When the reaction OH* + MeSH → SMe* + H2O (MeSH = methanethiol) on amorphous SiO2 with 4.1 OH/nm² (supercell area 1.45 nm², p_gas = 10 Pa) is calculated with transition-state theory on rev-vdW-DF2//r2SCAN+rVV10 (remark: this method missed its lab check on sticking probabilities; one patch of a glass that a learned potential made; the adsorbed and transition states count from slightly different forms of the surface; the reference surface relaxed to a lower form; the slab has a lower form), the log10(net TOF / s⁻¹) at 150 °C, without competing reactions is -12.8, the log10(net TOF / s⁻¹) at 250 °C, without competing reactions is -10.5, the log10(net TOF / s⁻¹) at 350 °C, without competing reactions is -8.8 and the log10(net TOF / s⁻¹) at 450 °C, without competing reactions is -7.7. We ran transition-state theory on rev-vdW-DF2//r2SCAN+rVV10 on the reaction SiH(NMe2)3 → Si(NMe2)3* + H* (SiH(NMe2)3 = tris(dimethylamino)silane) at a full inhibitor layer of aniline (bound by aniline → C6H6N* + ½ H2; 2.0 per nm²), less one molecule per cell, on bare W(110) (1.48 nm² cell, gas at 10 Pa) (remark: not checked against measurements; from a constrained structure, not a true saddle; with estimated vibrations) and found that its log10(net TOF / s⁻¹) at 150 °C, without competing reactions is 4.3, its log10(net TOF / s⁻¹) at 250 °C, without competing reactions is 4.3 and its log10(net TOF / s⁻¹) at 350 °C, without competing reactions is 4.2. When the reaction MoO2Cl2 → MoO2Cl* + Cl* at a full inhibitor layer of butylphosphonic acid (bound by BuPO3H2 → PC4H10O3* + ½ H2; 5.7 per nm²), less one molecule per cell, on clean ruthenium (0001) surface (supercell area 1.57 nm², p_gas = 10 Pa) is calculated with transition-state theory on rev-vdW-DF2//r2SCAN+rVV10 (remark: not checked against measurements; from a constrained structure, not a true saddle; the product can fall back, so it assumes a further step that takes 1 s; the reference layer relaxed to a lower form; with estimated vibrations), the log10(net TOF / s⁻¹) at 250 °C, without competing reactions is -1.7, the log10(net TOF / s⁻¹) at 400 °C, without competing reactions is -1.4 and the log10(net TOF / s⁻¹) at 550 °C, without competing reactions is -3.0. When the reaction [C6H5N]H* + HfCp2Me2 → [C6H5N]Hf(C5H5)2Me* + CH4 (HfCp2Me2 = bis(cyclopentadienyl)dimethylhafnium) at a full inhibitor layer of aniline (bound by aniline + OH* → C6H6N* + H2O; 4.2 per nm²), less one molecule per cell, on amorphous HfO2 with 6.7 OH/nm² (supercell area 1.19 nm², p_gas = 10 Pa) is calculated with transition-state theory on HSE06-D3(BJ)//r2SCAN+rVV10 (remark: not checked against measurements; one patch of a glass that a learned potential made; with estimated vibrations), the log10(net TOF / s⁻¹) at 150 °C, without competing reactions is -15.2, the log10(net TOF / s⁻¹) at 250 °C, without competing reactions is -12.9 and the log10(net TOF / s⁻¹) at 350 °C, without competing reactions is -11.3. When the reaction O-H* + SiH3Me → O-SiH2Me* + H2 (SiH3Me = methylsilane) on amorphous Al2O3 with 7.2 OH per nm² (1.11 nm² cell, gas at 10 Pa) is calculated with transition-state theory on HSE06-D3(BJ)//r2SCAN+rVV10 (remark: r2SCAN+rVV10 missed its lab check on sticking probabilities; a higher saddle may lie on the way; includes a surface proton's move; one patch of a glass that a learned potential made; other bonds change too; the slab has a lower form), the log10(net TOF / s⁻¹) at 150 °C, without competing reactions is -2.5, the log10(net TOF / s⁻¹) at 250 °C, without competing reactions is -2.2, the log10(net TOF / s⁻¹) at 350 °C, without competing reactions is -2.0 and the log10(net TOF / s⁻¹) at 450 °C, without competing reactions is -1.8. We ran transition-state theory on HSE06-D3(BJ)//r2SCAN+rVV10 on the reaction N-H* + SiMe2(C2H4CF3)(NMe2) → N-SiMe2(C2H4CF3)* + HNMe2 (SiMe2(C2H4CF3)(NMe2) = (dimethylamino)dimethyl(3,3,3-trifluoropropyl)silane) on a-Si3N4 with 4.3 NH2/nm² and 4.3 NH/nm² (supercell area 1.16 nm², p_gas = 10 Pa) (remark: r2SCAN+rVV10 missed its lab check on sticking probabilities; its edge-sharing tetrahedra may be unusually reactive; one patch of a glass that a learned potential made; the slab has a lower form) and found that its log10(net TOF / s⁻¹) at 150 °C, without competing reactions is -10.3, its log10(net TOF / s⁻¹) at 250 °C, without competing reactions is -9.1, its log10(net TOF / s⁻¹) at 350 °C, without competing reactions is -8.2 and its log10(net TOF / s⁻¹) at 450 °C, without competing reactions is -7.6. We ran transition-state theory on r2SCAN+rVV10 on the reaction [C4H10N]* + Ru(EtCp)2 → EtCp* + [C4H10N]Ru(EtCp) (Ru(EtCp)2 = bis(ethylcyclopentadienyl)ruthenium) at a full inhibitor layer of butylamine (bound by BuNH2 → C4H10N* + ½ H2; 6.1 per nm²) on clean copper (111) surface (supercell area 1.48 nm², p_gas = 10 Pa) (remark: not checked against measurements; a surface atom is drawn up, over an unknown barrier; an inhibitor lifts off the surface, over an unknown barrier; from a constrained structure, not a true saddle; the final products' energy is unknown; with estimated vibrations) and found that its log10(net TOF / s⁻¹) at 150 °C, without competing reactions is -67.7, its log10(net TOF / s⁻¹) at 250 °C, without competing reactions is -54.8 and its log10(net TOF / s⁻¹) at 350 °C, without competing reactions is -46.1. When the reaction Ru(EtCp)2 → C14H17Ru* + H* (by C-H scission, on the surface's metal atoms; Ru(EtCp)2 = bis(ethylcyclopentadienyl)ruthenium) at a full inhibitor layer of CF3COOH (bound by CF3COOH → C2O2F3* + ½ H2; 5.6 per nm²) on TiN (100), bare (supercell area 1.78 nm², p_gas = 10 Pa) is calculated with transition-state theory on rev-vdW-DF2//r2SCAN+rVV10 (remark: not checked against measurements; from a constrained structure, not a true saddle; the final products' energy is unknown; with estimated vibrations), the log10(net TOF / s⁻¹) at 150 °C, without competing reactions is -44.8, the log10(net TOF / s⁻¹) at 250 °C, without competing reactions is -36.4 and the log10(net TOF / s⁻¹) at 350 °C, without competing reactions is -30.7. When the reaction [C4H9S]* + SiH2(NEt2)2 → NEt2* + [C4H9S]SiH2(NEt2) (SiH2(NEt2)2 = bis(diethylamino)silane) at a full inhibitor layer of butanethiol (bound by BuSH → C4H9S* + ½ H2; 5.9 per nm²) on clean molybdenum (110) surface (supercell area 1.54 nm², p_gas = 10 Pa) is calculated with transition-state theory on optB88-vdW//r2SCAN+rVV10 (remark: not checked against measurements; a structure isn't fully relaxed; from a constrained structure, not a true saddle; the final products' energy is unknown; with estimated vibrations), the log10(net TOF / s⁻¹) at 150 °C, without competing reactions is -83.3, the log10(net TOF / s⁻¹) at 250 °C, without competing reactions is -68.0 and the log10(net TOF / s⁻¹) at 350 °C, without competing reactions is -57.6.